First-principles data

monoclinic K3 O31 Ta12 (Pm) | DFT (r2SCAN) | smallest principal plasma frequency ħω_p 0.00 eV | ratio of the two largest principal plasma energies (smaller/larger) 0.00 | solar absorption efficiency of a flat surface 84 % | luminous transmittance in daylight (10 nm film) 94 % | negative of the ratio of the real to the imaginary part of the permittivity at 633 nm 0.00 | reflectance (633 nm) 15 %
tetragonal Ir5 Sn7 (P-4n2), wavelength: 633, thickness: 10 | DFT (r2SCAN) | smallest principal plasma frequency ħω_p 1.48 eV | ratio of the two largest principal plasma energies (smaller/larger) 1 | reflectance (633 nm) 48 % | negative of the ratio of the real to the imaginary part of the permittivity at 633 nm 0.00 | perceptual lightness L* 75 | a* (CIE 1976 L*a*b*) 1
trigonal Bi2 Te1 Y3 (P-3m1), wavelength: 1340, thickness: 10 | r²SCAN+rVV10 | smallest principal plasma frequency ħω_p 3.34 eV | ratio of the two largest principal plasma energies (smaller/larger) 1 | reflectance (1340 nm) 51 % | negative of the ratio of the real to the imaginary part of the permittivity at 1340 nm 0.91 | perceptual lightness L* 68 | a* (CIE 1976 L*a*b*) -3
Sc5P3 (P63/mcm), wavelength: 520, thickness: 10 | r²SCAN+rVV10 | smallest principal plasma frequency ħω_p 2.11 eV | ratio of the two largest principal plasma energies (smaller/larger) 0.67 | reflectance (520 nm) 32 % | negative of the ratio of the real to the imaginary part of the permittivity at 520 nm 0.00 | perceptual lightness L* 67 | a* (CIE 1976 L*a*b*) 8
antiperovskite Ca3GeN, wavelength: 633, thickness: 10 | DFT (PBEsol) | smallest principal plasma frequency ħω_p 2.86 eV | ratio of the two largest principal plasma energies (smaller/larger) 1 | reflectance (633 nm) 10 % | negative of the ratio of the real to the imaginary part of the permittivity at 633 nm 0.00 | perceptual lightness L* 53 | a* (CIE 1976 L*a*b*) -10
tetragonal Hf1 La4 N5 (I4) | DFT (r2SCAN) | smallest principal plasma frequency ħω_p 2.51 eV | ratio of the two largest principal plasma energies (smaller/larger) 0.80 | solar absorption efficiency of a flat surface 72 % | luminous transmittance in daylight (10 nm film) 70 % | negative of the ratio of the real to the imaginary part of the permittivity at 633 nm 0.00 | reflectance (633 nm) 20 %
hexagonal Ca3 Cr1 S5 (P63/mcm) | DFT (r2SCAN) | smallest principal plasma frequency ħω_p 0.09 eV | ratio of the two largest principal plasma energies (smaller/larger) 0.02 | solar absorption efficiency of a flat surface 69 % | luminous transmittance in daylight (10 nm film) 73 % | negative of the ratio of the real to the imaginary part of the permittivity at 633 nm 0.00 | reflectance (633 nm) 20 %
hexagonal Cd2 Na1 (P6/mmm), wavelength: 633, thickness: 10 | DFT (PBEsol) | smallest principal plasma frequency ħω_p 6.33 eV | ratio of the two largest principal plasma energies (smaller/larger) 0.77 | reflectance (633 nm) 81 % | negative of the ratio of the real to the imaginary part of the permittivity at 633 nm 1.27 | perceptual lightness L* 93 | a* (CIE 1976 L*a*b*) -1
hexagonal ordered TiSb0.5P0.5 (P63/mmc), wavelength: 555, thickness: 200 | DFT (PBEsol) | smallest principal plasma frequency ħω_p 2.28 eV | ratio of the two largest principal plasma energies (smaller/larger) 0.97 | reflectance (555 nm) 42 % | negative of the ratio of the real to the imaginary part of the permittivity at 555 nm 0.00 | perceptual lightness L* 72.5 | a* (CIE 1976 L*a*b*) 5
Bi5S7 (C2/m) | DFT (r2SCAN) | smallest principal plasma frequency ħω_p 1.27 eV | ratio of the two largest principal plasma energies (smaller/larger) 0.85 | solar absorption efficiency of a flat surface 62 % | luminous transmittance in daylight (10 nm film) 36 % | negative of the ratio of the real to the imaginary part of the permittivity at 633 nm 0.00 | reflectance (633 nm) 36 %